At the optB88-vdW on rev-vdW-DF2 geometries level, an ordered monolayer of the alcohol C10H5F17O (R-OH → RO* + H*, R = 1H,1H,2H,2H-perfluorodecyl, H* on a surface anion) on clean (-111) surface of monoclinic HfO₂ (grafting density 3.44 molecules/nm², 3 per simulation cell) (remark: this kind of calculation missed its lab check; such changes were mostly too negative; protons moved, so the layer isn't quite the equation's product) shows a ΔΦ (vacuum level shift, no band bending) of 0.10 eV.

At the r²SCAN-D4/SMD//B3LYP-D4 level, the aqueous oxidation of the Si-C bond of Si(OH)3-CH2SiH3 (a cluster model of SiC or SiCO) by peracetic acid (stepwise oxidation mechanism, 3 additional explicit waters, etchant concentration 1 mol/L) (remark: this method missed its lab check) shows an activation free energy at 25 °C (largest rise from the reactants or any earlier minimum) of 89.6 kJ mol⁻¹ and a common logarithm of the transition-state theory (TST) rate per bond per second in 1 molar etchant at 25 °C of -2.9.

At the PBEsol with a finer k-mesh on r²SCAN+rVV10 geometries level, a zero-bias junction of FE HfO₂(001) (Pca2_1) with N-terminated VN(111) on both sides (d = 8 cation planes, B1-phase VN strained to be commensurate with the film, one domain, abrupt junctions, P referred to the cubic fluorite parent phase) (remark: the same calculation in r2SCAN+rVV10 missed its lab check; an electrode reconstructed; includes any change in the interface's bonding) shows a switching-induced shift of the electron injection barrier (P away from minus toward the electrode) of -1.45 eV.

According to HSE06-D3(BJ)//r²SCAN+rVV10, the etch step (*O)2SiF2 + H2O(g) → (*O)SiF2(OH) + *OH (H2O breaking the Si-O back bond; once the site has reacted with 1 HF) on amorphous SiO₂ with an OH coverage of 4.1 nm⁻² (one Si at the site coordinated before the step to F at 1.57 and 1.57 Å and O at 1.61 and 1.61 Å, 1.45 nm² simulation cell) (remark: r2SCAN+rVV10 missed its lab check on barriers; a higher saddle may lie on the way; one patch of a glass that a learned potential made; one site of one small amorphous model; the surface is metastable, as it has a lower form) has an intrinsic barrier from the adsorbed state of 1.66 eV, a ΔE_TS (relative to the separated reactants) of 0.91 eV and a reverse activation barrier, E_a,rev of 1.28 eV.

At the optB88-vdW//rev-vdW-DF2 level, the reaction CH2OH* → HCHO* + H* on Al/Sc-terminated Al3Sc(111) (remark: the same calculation in rev-vdW-DF2 missed its lab check) shows an activation barrier relative to the adsorbed reactant of 0.60 eV.

At the harmonic transition-state theory on r²SCAN+rVV10//rev-vdW-DF2 level, the reaction CHCOH* → COH* + CH* on Ni(111) (remark: the same calculation in rev-vdW-DF2 missed its lab check on barriers) shows a base-10 logarithm of the forward reaction rate constant in s⁻¹ at 200 °C of 2.2, a base-10 logarithm of the forward reaction rate constant in s⁻¹ at 300 °C of 4.1, a base-10 logarithm of the forward reaction rate constant in s⁻¹ at 400 °C of 5.4, a log10 of the reverse rate coefficient in s⁻¹ per surface site at 300 °C, for unit coverages of the reacting species of 5.0 and a log10 of the reactive uptake coefficient per gas-surface collision at T = 300 °C of 0.0.

According to r²SCAN-D4//PBE0-D3(BJ), the gas-phase reaction InH2(NHMe) → InH3 + HN=CH2 (remark: not checked against measurements; the saddle lies below the separated products) has a one-step activation enthalpy at 298 K of 127.2 kJ mol⁻¹.

At the DFT (r2SCAN) level, an O atom (bonded to 2 In and 1 Zn; 3.36 Å from the defect) at an O vacancy holding one H (charge -1; as H on metal; the missing O was bonded to 2 In and 2 Ga; nearest metals Ga at 2.0 Å, In at 2.1 Å, In at 2.2 Å, Ga at 2.2 Å and In at 3.5 Å) in amorphous In-Ga-Zn-O (In:Ga:Zn = 3:2:1) (remark: not checked against measurements; a learned potential made the glass; metals trap two of the electrons, and in HSE06 such forms are almost never as stable as charge +1; without the cell's charged background, about 0.2 eV higher per unit of positive charge; with the core hole its sign may differ) shows an O 1s binding energy shift in the initial-state approximation, relative to the O mean in the pristine film of -0.35 eV and a change in the atom's initial-state O 1s binding energy on introducing the defect of -0.40 eV.